First-principles data

Crystal & System & Method & Remark & out-of-plane polarization at the film center normalized to the bulk value [%] \\
\hline
ferroelectric o-phase (Pca21) Hf$_{0.5}$Zr$_{0.5}$O$_{2}$ (001) layer between two grounded W (110) contacts & film of 8 cation layers, cation-ordered alloy, lattice-matched bcc W, sharp interfaces and one domain, cubic fluorite as the P = 0 reference, first metal plane of the top electrode made of Ta, P up, toward the top interface & r2SCAN+rVV10 & not checked against measurements & 98 \\